MoSe2(1L)/Ga2Se3(1L) stack (polar Ga2Se3, α-In2Se3 prototype), 2×2 on √3×√3 cells, rotated by 30°, the polar layer strained to fit, the polar layer's dipole towards MoSe2, which lies on its fourfold side / optB86b-vdW (remark: not checked against measurements; sensitive to the choice of valence shells) / interlayer binding energy 18.25 meV/Å² / interlayer spacing between the facing atomic planes 3.470 Å
bilayer of BiTeCl (Te-Bi-Cl from the bottom) on BiTeCl (Cl-Bi-Te from the bottom) sliding from AcB CaB to AcB AbC stacking, sites lettered from the bottom, anions in capitals / rev-vdW-DF2 (remark: not checked against measurements; sensitive to the choice of valence shells) / interlayer binding energy 16.71 meV/Å² / sliding barrier 24.85 meV per unit cell / sliding barrier per area 1.589 meV/Å² / peak interlayer shear stress 331 MPa
HfSSe/HfSe2 van der Waals bilayer sliding from AbC AcB to AbC BaC stacking, upper HfSSe layer with Se facing HfSe2, S facing vacuum and Hf in between, sites lettered from the bottom, anions in capitals, strained to a common lattice / rev-vdW-DF2 (remark: not checked against measurements; sensitive to the choice of valence shells) / interlayer binding energy (in AbC AcB stacking) 18.71 meV/Å² / sliding barrier (out of AbC AcB stacking) 14.43 meV per unit cell / sliding barrier per area (out of AbC AcB stacking) 1.215 meV/Å² / sliding barrier (out of AbC BaC stacking) 12.16 meV per unit cell / peak interlayer shear stress (out of AbC AcB stacking) 279 MPa
a 3-layer stack of MoS2 in AbA CaC AbA stacking, sites lettered from the bottom, anions in capitals / rev-vdW-DF2 (remark: not checked against measurements; this method probably binds layers somewhat too strongly) / interlayer binding energy (per interface) 22.61 meV/Å²
two MoSSe layers sliding from AbA BcB to AbA CaC stacking, the top one S-Mo-Se and the bottom one Se-Mo-S from below, at -2% biaxial strain, sites lettered from the bottom, anions in capitals / rev-vdW-DF2 (remark: not checked against measurements; sensitive to the choice of valence shells) / interlayer binding energy 22.95 meV/Å² / sliding barrier 16.45 meV per unit cell / sliding barrier per area 1.898 meV/Å² / peak interlayer shear stress 527 MPa
bilayer of ZrSSe (Se-Zr-S from the bottom) on GaSe sliding from AbbA BcA to AbbA CaB stacking, sites lettered from the bottom, anions in capitals, strained to a common lattice / optB86b-vdW (remark: not checked against measurements; sensitive to the choice of valence shells) / interlayer binding energy (in AbbA BcA stacking) 20.69 meV/Å² / sliding barrier (out of AbbA BcA stacking) 21.53 meV per unit cell / sliding barrier per area (out of AbbA BcA stacking) 1.776 meV/Å² / sliding barrier (out of AbbA CaB stacking) 7.90 meV per unit cell / peak interlayer shear stress (out of AbbA BcA stacking) 363 MPa
parallel MgBr2-on-HfSe2 heterobilayer sliding from the AbC AbC to the AbC BcA configuration, sites lettered from the bottom, anions in capitals, strained to a common lattice / DFT-LDA (remark: not checked against measurements; the LDA lacks long-range dispersion) / interlayer binding energy (in AbC AbC stacking) 9.12 meV/Å²
4-layer stack of MoSi2N4 in AbBcBbA CaAbAaC AbBcBbA BcCaCcB stacking, sites lettered from the bottom, anions in capitals / DFT-LDA (remark: not checked against measurements; the LDA lacks long-range dispersion) / interlayer binding energy (per interface) 9.08 meV/Å²
bilayer of GaSe-type Ga2SSe (S-Ga-Ga-Se from the bottom) on HfS2 sliding from AbC AbbA to AbC BccB stacking, sites lettered from the bottom, anions in capitals, strained to a common lattice / rev-vdW-DF2 (remark: not checked against measurements; sensitive to the choice of valence shells) / interlayer binding energy (in AbC AbbA stacking) 17.32 meV/Å² / sliding barrier (out of AbC AbbA stacking) 22.25 meV per unit cell / sliding barrier per area (out of AbC AbbA stacking) 1.924 meV/Å² / sliding barrier (out of AbC BccB stacking) 6.99 meV per unit cell / peak interlayer shear stress (out of AbC AbbA stacking) 407 MPa
a 5-layer stack of InSe in AbbA CaaC BccB CaaC AbbA stacking, sites lettered from the bottom, anions in capitals / rev-vdW-DF2 (remark: not checked against measurements; sensitive to the choice of valence shells) / interlayer binding energy (per interface) 15.86 meV/Å²
5-layer stack of H-MoTe2 in AbA BcB AbA BcB CaC stacking, sites lettered from the bottom, anions in capitals / optB86b-vdW (remark: not checked against measurements; sensitive to the choice of valence shells) / interlayer binding energy (per interface) 24.93 meV/Å²
4-layer GaS stack with AbbA BccB AbbA BaaB stacking, sites lettered from the bottom, anions in capitals / rev-vdW-DF2 (remark: not checked against measurements; this method probably binds layers somewhat too strongly) / interlayer binding energy (per interface) 15.85 meV/Å²
3-layer WS2 slab with the stacking sequence AbA-CaC-AbA, sites lettered from the bottom, anions in capitals / rev-vdW-DF2 (remark: not checked against measurements; this method probably binds layers somewhat too strongly) / interlayer binding energy (per interface) 22.43 meV/Å²
a parallel bilayer of MgBr2 on ZrSe2 sliding from AbC AbC to AbC BcA stacking, sites lettered from the bottom, anions in capitals, strained to a common lattice / rev-vdW-DF2 (remark: not checked against measurements; sensitive to the choice of valence shells) / interlayer binding energy (in AbC AbC stacking) 15.51 meV/Å² / sliding barrier (out of AbC AbC stacking) 19.10 meV per unit cell / sliding barrier per area (out of AbC AbC stacking) 1.534 meV/Å² / sliding barrier (out of AbC BcA stacking) 6.42 meV per unit cell / peak interlayer shear stress (out of AbC AbC stacking) 309 MPa
a bilayer of ZrSSe (Se-Zr-S from the bottom) on ZrSSe (S-Zr-Se from the bottom) sliding from AbC AbC to AbC BcA stacking, sites lettered from the bottom, anions in capitals / rev-vdW-DF2 (remark: not checked against measurements; sensitive to the choice of valence shells) / interlayer binding energy (in AbC AbC stacking) 20.69 meV/Å² / sliding barrier (out of AbC AbC stacking) 38.60 meV per unit cell / sliding barrier per area (out of AbC AbC stacking) 3.233 meV/Å² / sliding barrier (out of AbC BcA stacking) 2.74 meV per unit cell / peak interlayer shear stress (out of AbC AbC stacking) 587 MPa
stack of α-In2Se3 (fourfold side up), α-In2Se3 (fourfold side down) and α-In2Se3 (fourfold side down) (bottom to top) in AcBbA BaAcB AbBcA stacking, sites lettered from the bottom, anions in capitals / optB86b-vdW (remark: not checked against measurements; rough, as the gap is nearly or fully closed; sensitive to the choice of valence shells) / interlayer binding energy (per interface) 19.28 meV/Å²
a 6-layer stack of BN in Ab Bc Ab Bc Ca Ab stacking, sites lettered from the bottom, anions in capitals / optB86b-vdW (remark: not checked against measurements; this method probably binds layers somewhat too strongly) / interlayer binding energy (per interface) 25.66 meV/Å²
a bilayer of GaSe-type GaInTe2 (Te-In-Ga-Te from the bottom) on GaSe-type GaInTe2 (Te-Ga-In-Te from the bottom) sliding from AbbA BccB to AbbA CaaC stacking, sites lettered from the bottom, anions in capitals / optB86b-vdW (remark: not checked against measurements; sensitive to the choice of valence shells) / interlayer binding energy 18.60 meV/Å² / sliding barrier 21.63 meV per unit cell / sliding barrier per area 1.421 meV/Å² / peak interlayer shear stress 300 MPa
bilayer of GaSe-type Ga2SSe (S-Ga-Ga-Se from the bottom) on H-MoTe2 sliding from AbA BaaB to AbA CbbC stacking, sites lettered from the bottom, anions in capitals, strained to a common lattice / optB86b-vdW (remark: not checked against measurements; sensitive to the choice of valence shells) / interlayer binding energy (in AbA BaaB stacking) 21.10 meV/Å² / sliding barrier (out of AbA BaaB stacking) 19.44 meV per unit cell / sliding barrier per area (out of AbA BaaB stacking) 1.736 meV/Å² / sliding barrier (out of AbA CbbC stacking) 10.36 meV per unit cell / peak interlayer shear stress (out of AbA BaaB stacking) 375 MPa
1L-MoS2 on polar 1L-CuInP2Se6, 2×2 on 1×1 cells, the polar layer strained to fit, the polar layer's dipole away from MoS2, which lies on its side without the Cu / rev-vdW-DF2 (remark: not checked against measurements; sensitive to the choice of valence shells) / interlayer binding energy 17.70 meV/Å² / interlayer spacing between the facing atomic planes 3.330 Å
Ga2SeTe (GaSe structure) bilayer, layers ordered Te-Ga-Ga-Se then Se-Ga-Ga-Te going up, under AbbA BccB → AbbA CaaC sliding, sites lettered from the bottom, anions in capitals / optB86b-vdW (remark: not checked against measurements; sensitive to the choice of valence shells) / interlayer binding energy 18.44 meV/Å² / sliding barrier 18.89 meV per unit cell / sliding barrier per area 1.408 meV/Å² / peak interlayer shear stress 315 MPa
parallel bilayer of CdI2-type ZnCl2 on PtS2 sliding from AbC AbC to AbC BcA stacking, sites lettered from the bottom, anions in capitals, strained to a common lattice / optB86b-vdW (remark: not checked against measurements; this method probably binds layers somewhat too strongly) / interlayer binding energy (in AbC AbC stacking) 18.54 meV/Å² / sliding barrier (out of AbC AbC stacking) 13.81 meV per unit cell / sliding barrier per area (out of AbC AbC stacking) 1.271 meV/Å² / sliding barrier (out of AbC BcA stacking) 12.34 meV per unit cell
monolayer MoS2 on a polar monolayer of α-In2Se3, √7×√7 on 2×2 cells, rotated by 19°, the polar layer strained to fit, the polar layer's dipole away from MoS2, which lies on its sixfold side / rev-vdW-DF2 (remark: not checked against measurements; sensitive to the choice of valence shells) / interlayer binding energy 16.07 meV/Å² / interlayer spacing between the facing atomic planes 3.210 Å
4-layer WSe2 with AbA BcB AbA BcB stacking, sites lettered from the bottom, anions in capitals / rev-vdW-DF2 (remark: not checked against measurements; sensitive to the choice of valence shells) / interlayer binding energy (per interface) 22.44 meV/Å²
monolayer GaS on a polar monolayer of α-In2Se3-type Ga2S3, 1×1 on 1×1 cells, the polar layer strained to fit, the polar layer's dipole away from GaS, which lies on its sixfold side / rev-vdW-DF2 (remark: not checked against measurements; this method probably binds layers somewhat too strongly) / interlayer binding energy 16.68 meV/Å²
two-layer heterojunction with WS2 above and polar α-In2Se3 below, √7×√7 on 2×2 cells, rotated by 19°, the polar layer strained to fit, the polar layer's dipole towards WS2, which lies on its fourfold side / optB86b-vdW (remark: not checked against measurements; sensitive to the choice of valence shells) / interlayer binding energy 17.43 meV/Å² / interlayer spacing between the facing atomic planes 3.320 Å
1L-WSe2 on polar 1L-CuBiP2Se6, 2×2 on 1×1 cells, the polar layer strained to fit, the polar layer's dipole away from WSe2, which lies on its side without the Cu / rev-vdW-DF2 (remark: not checked against measurements; sensitive to the choice of valence shells) / interlayer binding energy 17.35 meV/Å² / interlayer spacing between the facing atomic planes 3.380 Å
bilayer of GaSe-type In2SSe (S-In-In-Se from the bottom) on InSe sliding from AbbA BaaB to AbbA CbbC stacking, sites lettered from the bottom, anions in capitals, strained to a common lattice / optB86b-vdW (remark: not checked against measurements; sensitive to the choice of valence shells) / interlayer binding energy (in AbbA CbbC stacking) 19.03 meV/Å² / sliding barrier (out of AbbA CbbC stacking) 24.01 meV per unit cell / sliding barrier per area (out of AbbA CbbC stacking) 1.749 meV/Å² / sliding barrier (out of AbbA BaaB stacking) 17.14 meV per unit cell / peak interlayer shear stress (out of AbbA CbbC stacking) 384 MPa
parallel bilayer of CdI2-type PbCl2 sliding from AbC AbC to AbC BcA stacking, sites lettered from the bottom, anions in capitals / DFT-LDA (remark: not checked against measurements; the LDA lacks long-range dispersion) / interlayer binding energy (in AbC BcA stacking) 8.62 meV/Å²
H-phase MoTe2 monolayer supported on a polar α-In2Se3-like Ga2S3 monolayer, 1×1 on 1×1 cells, the polar layer strained to fit, the polar layer's dipole towards H-MoTe2, which lies on its fourfold side / rev-vdW-DF2 (remark: not checked against measurements; sensitive to the choice of valence shells) / interlayer binding energy 19.44 meV/Å² / interlayer spacing between the facing atomic planes 3.290 Å
HfSSe/ZrS2 van der Waals bilayer sliding from AbC AcB to AbC BaC stacking, upper HfSSe layer with S facing ZrS2, Se facing vacuum and Hf in between, sites lettered from the bottom, anions in capitals, strained to a common lattice / DFT-LDA (remark: not checked against measurements; the LDA lacks long-range dispersion) / interlayer binding energy (in AbC AcB stacking) 10.64 meV/Å²